* (001) rock-salt lutetium bismuthide surface, 6.2 Å film: GGA-PBE mean distance to the nearest neighbour 3.095 Å, distance between the film's outermost nuclei 3.660 Å, shortest distance between two atoms 3.095 Å
* wurtzite GaN (P63mc), neutral N interstitial, 36-atom cell: GGA-PBEsol net spin moment of the cell 1 μB, largest spin moment on one atom 0.374 μB
* (100) SiGe surface (I-4m2), 3.9 Å film, hydrogen-capped: r2SCAN meta-GGA ionization potential 5.13 eV
* BiSb3S2Te4 (Cm), neutral Bi-on-Te antisite (site 3 of 4), 30-atom cell, from the pure elements: PBE+D4 (remark: doubtful: it includes the strain energy of another functional's geometry) defect formation energy 1.10 eV
* Hf2CN (P-3m1): GGA-PBEsol density of states within about 0.4 eV of the Fermi level 0.295 states/eV per atom
* half-Heusler ZrPdSn: r2SCAN meta-GGA calculated band gap 0.56 eV
* zirconium titanate (ZrTiO4) (I-4m2), (100) surface, 5.9 Å film: GGA-PBEsol electron affinity 4.19 eV
* BST50 (BaSrTi2O6) (Imm2), Ti-site Zr, 1 in 8: GGA-PBE lattice constant a 5.705 Å, lattice constant b 8.031 Å, lattice constant c 5.730 Å, mean distance from the doped site to its 6 nearest neighbours 2.093 Å, change in volume per atom 2.228 %
* yttrium orthoaluminate (YAlO3) (R-3): MACE-MPA-0 (machine-learned potential) energy of formation -3.32 eV per atom [measured: YAlO3 (perovskite, Pnma): formation enthalpy -1813.4 kJ/mol (298 K)]
* (10-11) Sn4As3 surface (R-3m), 10.6 Å film: GGA-PBEsol mean distance to the nearest neighbour 2.745 Å, distance between the film's outermost nuclei 9.841 Å, shortest distance between two atoms 2.695 Å
* GeSi2C2Sn (P3m1), Si-site In (site 2 of 4), 1 in 12: r2SCAN meta-GGA density of states within about 0.4 eV of the Fermi level 0.113 states/eV per atom
* Sb4Se3Te3 (C2/m): GGA-PBEsol volume 28.9 Å³ per atom